compound & functional & remark & Cahill-Pohl minimum thermal conductivity at 300 K [W/(m K)] & Cahill-Pohl minimum thermal conductivity at high temperature [W/(m K)] & longitudinal speed of sound [km/s] & transverse speed of sound [km/s] \\
\hline
non-crystalline 23.4Al$_2$O$_3$·22.6La$_2$O$_3$·36.5SiO$_2$·17.5ZrO$_2$ & r2SCAN+rVV10 & a learned potential made the glass & 0.95 & 1.1 & 5.31 & 2.81 \\